DFT results

Q: What does r2SCAN ΔSCF on r2SCAN+rVV10 geometries give for a Hf atom (in C12H30HfN3; bonded to 3 N, and to 3 O of the surface) of the adsorbed product of the step O-H* + Hf(NEt2)4 → O-Hf(NEt2)3* + HNEt2 on hydroxylated α-Al2O3(0001), with 15.3 bridging OH per nm² (coverage 0.73 per nm²) (remark: not checked against measurements; the product may have lower forms; less sure for a transition metal in a compound)?
A: The core-level Hf 4f7/2 binding-energy shift (relative to Hf bonded to 4 N in gaseous Hf(NEt2)4) is -0.58 eV, the initial-state part of the Hf 4f7/2 shift (relative to Hf bonded to 4 N in gaseous Hf(NEt2)4) is 0.01 eV and the final-state (screening) part of the Hf 4f7/2 shift (relative to Hf bonded to 4 N in gaseous Hf(NEt2)4) is -0.59 eV.

Q: What does r2SCAN ΔSCF on r2SCAN+rVV10 geometries give for a Hf atom (in HfI3; bonded to 3 I, and to Si of the surface) of the adsorbed product of the step Si-H* + HfI4 → Si-HfI3* + HI on hydrogen-passivated Si(100)-2×1 surface with a single H on every dimer atom (coverage = 0.85/nm2) (remark: not checked against measurements; the product may have lower forms; less sure, as electrons probably drifted into a level that the hole pulls down; less sure for a transition metal in a compound)?
A: The Hf 4f7/2 core-level shift with respect to Hf bound to 4 I atoms in gaseous HfI₄ is -1.93 eV and the final-state term of ΔBE(Hf 4f7/2) vs. gas-phase HfI₄ (reference Hf bonded to 4 I) is -1.62 eV.

Q: What does HSE06 ΔSCF on r2SCAN+rVV10 geometries give for a Hf atom (in C5H5Hf; bonded to 5 C, and to 3 O of the surface) of the adsorbed product of the step O-H* + (O)2Hf(C5H5)(NMe2)* → (O)3Hf(C5H5)* + HNMe2 (earlier: HfCp(NMe2)3 binds at O-H and loses NMe2 as HNMe2, then the grafted group loses NMe2 as HNMe2 to another O-H) on hydroxylated monoclinic HfO2(-111), with 2.3 terminal OH and 2.3 bridging OH per nm² (coverage 0.76 per nm²) (remark: its lab check passed, but had no case like this; the product may have lower forms; less sure for a transition metal in a compound)?
A: The binding energy offset of the hafnium 4f7/2 photoemission peak from the substrate's own peak is -0.10 eV.

Task: estimate the r2SCAN ΔSCF on r2SCAN+rVV10 geometries result for a Hf atom (bonded to 4 I, and to O of the surface) of intact adsorbed HfI4 on α-cristobalite SiO₂(101) slab with single (Q3) silanols at a coverage of 4.9 nm⁻² (coverage = 0.61/nm2) (remark: not checked against measurements; less sure for a transition metal in a compound).
Answer: Hf 4f7/2 core-level shift with respect to Hf bound to 4 I atoms in gaseous HfI₄ -0.57 eV, initial-state component of the Hf 4f7/2 binding energy shift with respect to Hf coordinated by 4 I atoms in gaseous HfI₄ -0.01 eV and final-state term of ΔBE(Hf 4f7/2) vs. gas-phase HfI₄ (reference Hf bonded to 4 I) -0.56 eV

Q: What does PBEsol ΔSCF on r2SCAN+rVV10 geometries give for a Hf atom (in C4H15HfN4; bonded to 3 N, and to 2 N of the surface) of the adsorbed product of the step N-Hf(NMe2)3* + N2H4 → N-Hf(NMe2)2(NHNH2)* + HNMe2 (earlier: Hf(NMe2)4 binds at N-H and loses NMe2 as HNMe2) on (0001) face of beta-Si₃N₄ bearing 6.0 NH₂ and 6.0 NH species per square nanometre (coverage = 0.67/nm2) (remark: not checked against measurements; the product may have lower forms; less sure for a transition metal in a compound)?
A: The Hf 4f7/2 CLS (reference: Hf bonded to 4 N in gas-phase TDMAHf) is -1.16 eV.

Task: estimate the r2SCAN ΔSCF on r2SCAN+rVV10 geometries result for a Hf atom (in C4H12HfO4; bonded to 4 O, and to Ge of the surface) of reacted Hf(OMe)4 (inserted into a surface Ge-Si bond) on (2×1)-reconstructed Si₀.₅Ge₀.₅(100) with each dimer atom capped by a single H (coverage = 0.82/nm2) (remark: not checked against measurements; one random arrangement of the alloy; other products may be lower; less sure for a transition metal in a compound).
Answer: core-level Hf 4f7/2 binding-energy shift (relative to Hf bonded to 4 O in gaseous Hf(OMe)4) -0.71 eV, initial-state part of the Hf 4f7/2 shift (relative to Hf bonded to 4 O in gaseous Hf(OMe)4) 1.07 eV and final-state (screening) part of the Hf 4f7/2 shift (relative to Hf bonded to 4 O in gaseous Hf(OMe)4) -1.78 eV

Q: What does PBEsol ΔSCF on r2SCAN+rVV10 geometries give for a Hf atom (bonded to 12 C) of intact adsorbed HfCp2Me2 on Mo(110) surface with a 1/2 ML (2×1) oxygen overlayer in threefold sites (coverage = 0.89/nm2) (remark: not checked against measurements; at best metastable, as a reacted form is lower; less sure for a transition metal in a compound)?
A: The core-level Hf 4f7/2 binding-energy shift (relative to Hf bonded to 12 C in gaseous HfCp2Me2, after adding the adsorbate-free surface's work function) is 0.00 eV.

Task: estimate the PBEsol ΔSCF on r2SCAN+rVV10 geometries result for a Hf atom (bonded to 4 N) of gaseous tetrakis(ethylmethylamido)hafnium (Hf(NEtMe)4) (molecule in vacuo) (remark: its lab check passed, but lacked some of these elements; less sure for a transition metal in a compound).
Answer: Hf 4f7/2 core-level shift with respect to Hf bound to 4 Cl atoms in gaseous HfCl₄ -4.03 eV